Within rVV10, Sr₂HfZrO₆ (space group Amm2, no. 38) is found to have a CBM effective mass of 0.59 m_e. Within DFT-PBE, SnSi₅C₆ (space group P3m1, no. 156) is found to have a CBM effective mass of 0.45 m_e. Within DFT-PBEsol, InAsO₄ (space group P3₁21, no. 152) is found to have a CBM effective mass of 0.37 m_e. Within DFT-PBE, Li₂HgSi₂O₆ (space group R-3, no. 148) is found to have a CBM effective mass of 0.42 m_e. CsLi₂Cl₃ (space group Cmcm, no. 63) was studied in DFT-r2SCAN, where its CBM effective mass equals 0.45 m_e. InGaAl₂O₆ (space group R3, no. 146) was studied in rSCAN, where its CBM effective mass equals 0.32 m_e. TiGe₂O₆ (space group C2, no. 5) (ε = +3% along [001], all other strain components zero) was studied in optB88-vdW, where its CBM effective mass equals 1.48 m_e. ZrCl₄ (space group P2/c, no. 13) was studied in optB88-vdW, where its CBM effective mass equals 2.59 m_e. ordered Ge₀.₂₅Si₀.₇₅ (space group Cm, no. 8) (ε = +1.5% along [100], all other strain components zero) was studied in DFT (LDA), where its CBM effective mass equals 0.28 m_e. Ba₂ScTaO₆ (space group P4/mmm, no. 123) (ordered P4/mmm structure with 67% unlike-atom pairs) was studied in SCAN, where its CBM effective mass equals 0.62 m_e. GaAlO₃ (space group Cm, no. 8) ((100)-plane biaxial strain: -2.4%) was studied in LAK, where its CBM effective mass equals 0.35 m_e. TlO4Cl (space group F-43m) (+1.5% biaxial strain in the (001) plane) was studied in DFT (LDA), where its CBM effective mass equals 0.75 m_e. W2S3Te (space group Pmc21) was studied in DFT (LDA) (remark: doubtful), where its CBM effective mass equals 0.54 m_e. La2BiAl3O9 (space group P-3m1) was studied in DFT-PBEsol (remark: doubtful), where its CBM effective mass equals 0.45 m_e. Cs2Sn2Cl3Br3 (space group Pmm2) (-2.4% biaxial strain in the (001) plane) was studied in MS2, where its CBM effective mass equals 0.19 m_e. Within mBJ, Ga₂AlPAs₂ (space group Imm2, no. 44) ((001)-plane biaxial strain: +1%) is found to have a CBM effective mass of 0.13 m_e.